First-principles data

Within harmonic transition-state theory on optB88-vdW//rev-vdW-DF2, SiH3CH3(ads) → CH3(ads) + SiH3(ads) on Si-terminated WSi2(112) (tetragonal phase) precovered with 18.5×10¹⁴ W atoms/cm² (periodic surface cell of 1.24 square nanometres) (remark: the same calculation in rev-vdW-DF2 missed its lab check on clean surfaces' barriers; an adsorbed state may be short-lived; it may split as it lands; the layer is metastable; only an estimate, as no saddle converged; further bonds break past the saddle) is found to have a log10 of the forward rate constant in s⁻¹ at 200 °C of 11.4, a log10 of the forward rate constant in s⁻¹ at 300 °C of 11.5 and a log10 of the forward rate constant in s⁻¹ at 400 °C of 11.6.

Within harmonic transition-state theory on RPBE//rev-vdW-DF2, the surface reaction CH3OH_ads → CH2OH_ads + H_ads on Ru(0001) with 5.9 × 10¹⁴ cm⁻² of preadsorbed C2H5 (periodic surface cell of 1.02 square nanometres) (remark: the barrier may be too high, as the path starts above the reactants' lowest state; the reactant is unbound in this method, so this means little) is found to have a log10 of the forward rate constant in s⁻¹ at 200 °C of -4.5, a log10 of the forward rate constant in s⁻¹ at 300 °C of -1.7 and a log10 of the forward rate constant in s⁻¹ at 400 °C of 0.3.

the surface step Ir(chd)* + O* → Ir(cyclo[CH2CHCHCHCHCH])* + OH* on the Ir(100) surface (chd: 1,3-cyclohexadiene) was studied in harmonic transition-state theory on optB88-vdW//rev-vdW-DF2 (remark: the same calculation in rev-vdW-DF2 missed its lab check on barriers), where its base-10 logarithm of the per-site forward rate constant in s⁻¹ at 200 °C and unit coverages equals 5.0, its base-10 logarithm of the per-site forward rate constant in s⁻¹ at 300 °C and unit coverages equals 6.3, its base-10 logarithm of the per-site forward rate constant in s⁻¹ at 400 °C and unit coverages equals 7.3 and its log10 of the backward rate constant in site⁻¹ s⁻¹ at 300 °C and unit coverages equals 3.4.

Within harmonic transition-state theory on rev-vdW-DF2, the surface reaction HCHO_ads → HCO_ads + H_ads on Rh(111) with 3.0 × 10¹⁴ cm⁻² of preadsorbed PF3 (periodic surface cell of 1.01 square nanometres) (remark: this method missed its lab check on clean surfaces' barriers) is found to have a log10 of the forward rate constant in s⁻¹ at 200 °C of 12.8, a log10 of the forward rate constant in s⁻¹ at 300 °C of 12.9, a log10 of the forward rate constant in s⁻¹ at 400 °C of 12.9 and a log10 of the backward rate constant in site⁻¹ s⁻¹ at 300 °C and unit coverages of 7.1.

Within harmonic transition-state theory on RPBE//rev-vdW-DF2, the reaction Mo((CH3)3CN)2(N(CH3)2)2* → Mo((CH3)3CN)2(N(CH3)2)* + N(CH3)2* on Mo(110) precovered with 14.3 Zn per nm² (periodic surface cell of 1.75 square nanometres) (remark: DFT didn't follow the whole path; may be too fast, as any rise to the separated fragments isn't counted; the reactant is unbound in this method, so this means little) is found to have a log10 of the forward rate constant in s⁻¹ at 200 °C of 8.0, a log10 of the forward rate constant in s⁻¹ at 300 °C of 9.0 and a log10 of the forward rate constant in s⁻¹ at 400 °C of 9.7.

the Langmuir–Hinshelwood step Si3H8* + Br* → SiH3SiH2SiH2* + HBr* on the Si-terminated (10-11) plane of hexagonal-phase MoSi2 was studied in harmonic transition-state theory on RPBE//rev-vdW-DF2 (remark: the surface itself rearranges), where its base-10 logarithm of the per-site forward rate constant in s⁻¹ at 200 °C and unit coverages equals -6.8, its base-10 logarithm of the per-site forward rate constant in s⁻¹ at 300 °C and unit coverages equals -3.5 and its base-10 logarithm of the per-site forward rate constant in s⁻¹ at 400 °C and unit coverages equals -1.1.

the reaction Ru(chd)(CO)3* → Ru(CO)3* + chd* on Al-terminated RuAl(100) precovered with 1.9 CH3CH(CH2)CH3 per nm² (1.61 nm² cell, chd: 1,3-cyclohexadiene) was studied in harmonic transition-state theory on rev-vdW-DF2 (remark: this method missed its lab check on clean surfaces' barriers; a lower path may have been missed; DFT didn't follow the whole path; may be too fast, as any rise to the separated fragments isn't counted), where its log10 of the forward rate constant in s⁻¹ at 200 °C equals 6.8, its log10 of the forward rate constant in s⁻¹ at 300 °C equals 7.9 and its log10 of the forward rate constant in s⁻¹ at 400 °C equals 8.7.

Within harmonic transition-state theory on r²SCAN+rVV10//rev-vdW-DF2, the reaction Ni(CH3N(CH3)CH2C(CH3)O)* → Ni* + CH3N(CH3)CH2C(CH3)O* on Al-terminated Ni2Al3(10-11) (remark: the same calculation in rev-vdW-DF2 missed its lab check on barriers; the saddle has no imaginary mode on a rigid slab; an earlier saddle may be higher) is found to have a log10 of the forward rate constant in s⁻¹ at 200 °C of 3.1, a log10 of the forward rate constant in s⁻¹ at 300 °C of 4.7 and a log10 of the forward rate constant in s⁻¹ at 400 °C of 5.8.